crystal	case	method	remark	result
low-density a-InGaZnO4 (ρ = 5.53 g/cm³)	In atom (bonded to 5 O; 3.59 Å from the defect) at an O vacancy holding two H (charge 0; as two H on metals; the missing O was bonded to 2 In and 1 Zn; nearest metals In at 2.0 Å, Zn at 2.1 Å, In at 2.1 Å, Zn at 3.6 Å and Zn at 3.6 Å)	r²SCAN	not checked against measurements; a learned potential made the glass; with the core hole its sign may differ	initial-state contribution to the In 1s binding energy shift from the average over In atoms in the defect-free film -0.01 eV; In 1s BE shift (initial state only, same atom, defective minus pristine) 0.05 eV
OH-terminated α-cristobalite SiO2(101) with 4.9 single Si-OH groups per nm²	band of the umbrella of SiH3 bonded to O (one mode per cell) at the reacting site after the step O-H* + SiH3(NiPr2) → O-SiH3* + HNiPr2, slab model with a cell area of 1.6 nm²	r2SCAN+rVV10	not checked against measurements; the product may have lower forms	infrared intensity per cell for polarization perpendicular to the surface 210 km/mol
clean Co(0001) surface	inhibitor layer of acetic acid (bound by AcOH → C2H3O2* + ½ H2), 1.47 nm² periodic slab model	optB88-vdW//r2SCAN+rVV10	r2SCAN+rVV10 missed its lab check on layers' densities and losses	maximum coverage before sites run out or added molecules gain over 0.9 eV less than the first 7.5 molecules per nm²
bare Ru(0001)	reaction [C2H5O]* + HfCp(NMe2)3 → NMe2* + [C2H5O]Hf(C5H5)(NMe2)2 (HfCp(NMe2)3 = (cyclopentadienyl)tris(dimethylamido)hafnium) at a full inhibitor layer of ethanol (bound by EtOH → C2H5O* + ½ H2; 5.7 per nm²), 1.57 nm² cell	optB88-vdW//r2SCAN+rVV10	not checked against measurements; a lower path may exist; an inhibitor lifts off the surface, over an unknown barrier; from a constrained structure, not a true saddle	E_TS − E(separated reactants) 1.03 eV; E_TS − E_IS, with the adsorbed state as initial state (IS) 1.85 eV
polar orthorhombic (Pca21) HfO2	(001) film, +2% epitaxial strain	PBEsol	not checked against measurements	mean static dielectric constant at fixed strain 24.8; ε_zz^S (static, z along the film normal) 24.2; tr(ε_∞)/3 5.13; static relative permittivity ε_r along the long axis a at constant strain 21.4; ε_b at fixed strain (static) 28.8; ε_33^S (static, polar axis c) 24.2
sapphire (aluminium oxide)	Ge replacing Al (Ge(Al)), charge -2, spin 1/2, about C3 symmetry, nucleus: Al with 6 O at 1.78 to 2.00 Å, 4.04 Å from the atom with the most spin, mean of 3 alike	HSE06	this charge is never the stable one; the isotropic part lacks core polarization	smallest-magnitude principal value of the ²⁷Al hyperfine tensor 2.26 MHz; aluminum-27 A-tensor principal value ranked second by magnitude 2.70 MHz; largest-magnitude principal value of the ²⁷Al hyperfine tensor 3.57 MHz
a-InGaZnO (In:Ga:Zn = 1:3:6)	Zn atom (with a share of the trapped electrons; neighbours O at 1.94, 2.02 and 2.49 Å; nearest metal Zn at 2.49 Å; 4.71 Å from the defect) at an O vacancy holding one H (charge -1; as H on metal; the missing O was bonded to 1 In and 2 Zn; nearest metals Zn at 1.8 Å, In at 2.1 Å, Zn at 2.8 Å, Zn at 2.8 Å and Zn at 3.0 Å)	r²SCAN	such values missed their lab check; a learned potential made the glass; it may ionize in a larger cell; metals trap two of the electrons, and in HSE06 such forms are almost never as stable as charge +1	C_Q (e²qQ/h) of ⁶⁷Zn 34.7 MHz; η (EFG) 0.47
Si(100)-(2×1) surface with every surface dimer terminated by one H per atom	etch step F2(g) → F (on a further Si and a further Si) + F (on its neighbour Si), with the surface's Si-Si parted (the first reaction of F2 near the Ge-Si back bond of (*Si)2(*SiH)GeH; Ge in place of the reacting Si atom), in-plane supercell area: 1.18 nm2	r2SCAN+rVV10	not checked against measurements	reaction energy from the separated reactants to the product -5.61 eV
amorphous Si3N4 with 4.3 NH2 and 4.3 NH per nm², carrying the product of Ru(tmm)(CO)3 → Ru(tmm)(CO)2* + CO	H2 adsorbed, 1.16 nm² cell	r2SCAN+rVV10	one patch of a glass that a learned potential made; the slab has a lower form	interatomic distance of the closest molecule–surface hydrogen–hydrogen pair 2.43 Å; q_Bader of the adsorbed molecule 0.00 e
solid Hf(C11H19O2)4 (C11H19O2 has SMILES CC(C)C(=O)C=C([O-])CC(C)(C)C)	molecular crystal, space group C2/c, Z = 2 in the primitive cell	rev-vdW-DF2	-	D_calc 1.338 g/cm³; lattice constant along the unique axis 17.237 Å; frequency of the lowest optical mode at the Γ point 22 cm-1
the gas-phase dissociative ionization e⁻ + FSO3H → SO2F⁺ + OH + 2 e⁻	parent molecule: fluorosulfonic acid	r2SCAN-D4//ωB97X-D3(BJ)	not checked against measurements	thermochemical threshold at 0 K 14.36 eV
the reaction Ti(N(CH3)2)2(NH2)Cl* → Ti(N(CH3)2)2(NH2)* + Cl* on N/Ti-terminated TiN(100)	-	rev-vdW-DF2	this method missed its lab check; the top lies below the separated reactants or products	transition-state energy relative to the adsorbed reactant 1.07 eV
gas-phase dissociation GeMe → Ge + CH3	-	B2GP-PLYP-D3(BJ)//ωB97X-D3(BJ)	not checked against measurements; an atom's spin-orbit lowering may be too small	bond dissociation energy at 0 K 2.56 eV
B1 MgO with 1 substitutional Be on the Mg sublattice per 16-formula-unit supercell	(111) film at -1% biaxial strain, space group Cm, pseudocubic axes a ≤ b ≤ c, single domain at 0 K and fixed strain	PBEsol	the same calculation in r2SCAN+rVV10 missed its lab check; r2SCAN+rVV10 misses the rise in permittivity seen in real (Be,Mg)O films	minimum principal static relative permittivity 9.82; middle principal value of the diagonalised static permittivity tensor 10.0; max. principal static k-value 10.8
reaction Al(N(CH3)2)3* → Al(N(CH3)2)2* + N(CH3)2* on Al/Rh-terminated RhAl(110) precovered with 12.4 F per nm²	periodic surface cell of 1.77 square nanometres	harmonic transition-state theory on optB88-vdW//rev-vdW-DF2	the same calculation in rev-vdW-DF2 missed its lab check on clean surfaces' barriers; the layer has a lower arrangement that the search missed; the surface itself rearranges; the layer rearranges into a lower form than its reference; may include a further rebuilding of the surface; may be too fast, as any rise to the separated fragments isn't counted	base-10 logarithm of the reaction probability per incident gas molecule at 300 °C, if not blocked by the layer 0.0
the reaction SiH2I2* → SiH2I* + I* on Si-terminated PtSi(011) (axes b < a < c) precovered with 6.3 Cl per nm²	1.58 nm² cell	optB88-vdW//rev-vdW-DF2	not checked against measurements; the surface itself rearranges	energy of reaction with all species adsorbed separately 0.31 eV
gas-phase reaction e + TaO2 → TaO + O⁺ + 2e	-	CCSD(T)//ωB97X-D3(BJ)	not checked against measurements	thermochemical threshold at 0 K 20.15 eV
clean Mo(110) surface	reaction OctPO3H2 → C8H18O3P* + H* (by C-H scission; OctPO3H2 = octylphosphonic acid), 1.54 nm² periodic slab model	r2SCAN+rVV10	not checked against measurements	adsorbed-product state energy with respect to the isolated reactants -3.12 eV
one Al atom on suspended single-layer 1T-HfSe2 with a closest-spaced pair of V_Se, one per face	-	HSE06+rVV10 on r2SCAN+rVV10 geometries	not checked against measurements; the empty opening is metastable	barrier to cross the sheet from its landing position 0.56 eV
clean W(110) surface	reaction Mo(NtBu)2(NMe2)2 → Mo(NtBu)2(NMe2)* + NMe2* (Mo(NtBu)2(NMe2)2 = bis(tert-butylimido)bis(dimethylamido)molybdenum) at a full inhibitor layer of acetic acid (bound by AcOH → C2H3O2* + ½ H2; 7.4 per nm²), less one molecule per cell,, 1.48 nm² periodic slab model	optB88-vdW//r2SCAN+rVV10	not checked against measurements; from a constrained structure, not a true saddle; the inhibitors move aside, over an unknown barrier	E_TS − E(separated reactants) 4.00 eV; E_TS − E_IS, with the adsorbed state as initial state (IS) 4.82 eV; inhibitor-induced shift in transition-state energy (inhibited minus uninhibited surface, each at its best site) 8.80 eV
Si in place of one Cu atom 3.7 Å below the Cu(110) surface	-	r2SCAN+rVV10 on rescaled rev-vdW-DF2 geometries	the same calculation in rev-vdW-DF2 missed its lab check on pure metals	substitution energy of Si for Cu relative to bulk Si and bulk Cu -0.29 eV
Ni(dmap)2 adsorbed on Si-terminated NiSi2(111)	dmap: 1-dimethylamino-2-propoxide	RPBE//rev-vdW-DF2	the same calculation in rev-vdW-DF2 missed its lab check	adsorption energy ΔE_ads (exothermic negative) 0.05 eV; formation energy relative to Ni(s), CH4(g), H2O(g), NH3(g) and H2(g) 12.63 eV
third activated complex formed as the NH2O⁻ ion breaks the Si–N bond of Si(NH2)3-NH2 (a cluster mimicking silicon nitride) in aqueous solution	3 further explicit waters, etchant at 1 mol/L, associative path; at this point: Si-N breaks	ωB97M-V/SMD//B3LYP-D4	-	WBI(Si–N_leaving) 0.12; intrinsic atomic orbital partial charge on the central silicon atom 1.77 e; leaving-nitrogen IAO charge -0.85 e
amorphous In-Ga-Zn oxide (In:Ga:Zn = 5:1:3)	O atom (bonded to 2 In and 2 Zn; to 3 In and 1 Zn without the defect; 2.74 Å from the defect) at interstitial H (charge -1; as a hydroxyl; nearest metals Zn at 2.7 Å, In at 2.8 Å, In at 2.8 Å, In at 2.8 Å and Zn at 2.9 Å)	r²SCAN	such values missed their lab check; a learned potential made the glass; it may ionize in a larger cell; metals trap two of the electrons, and in HSE06 such forms are almost never as stable as charge +1; includes a lasting rearrangement of the glass; the sign means little, as η is near 1	¹⁷O quadrupolar coupling constant C_Q -1.74 MHz; η (EFG) 0.99
the reaction Ta(NH2)I3* → Ta(NH)I3* + H* on N-terminated ε-TaN(10-11)	-	harmonic transition-state theory on RPBE//rev-vdW-DF2	the barrier may be far too high, as the path may not begin at the reactant's lowest pose; no saddle was found on the path; a reactant or product has no intact minimum; further bonds break past the saddle	log10 of the rate constant of the forward reaction in s⁻¹ at 200 °C 7.3; log10 of the rate constant of the forward reaction in s⁻¹ at 300 °C 8.4; log10 of the rate constant of the forward reaction in s⁻¹ at 400 °C 9.2
gas-phase ion-pair formation e⁻ + IrMeCl2 → IrCl2⁻ + CH3⁺ + e⁻	-	B2GP-PLYP-D3(BJ)//ωB97X-D3(BJ)	not checked against measurements	thermochemical threshold at 0 K 9.10 eV
wurtzite Al0.75Sc0.25N with Be on 2.08% of the cation sites and O on 2.08% of the anion sites	stress-free, one quasi-random Al35Sc12BeN47O cell, single domain	r2SCAN+rVV10	-	piezoelectric tensor component e33 at fixed internal coordinates -0.50 C m⁻²; ionic contribution to the piezoelectric coefficient e33 2.77 C m⁻²; C33 at fixed internal atomic coordinates 386 GPa